Computed values

Cu3Ni3Ti2 (10-10) [R32, rhombohedral], d_slab = 7.8 Å by r²SCAN => specific surface energy 2.2 J/m^2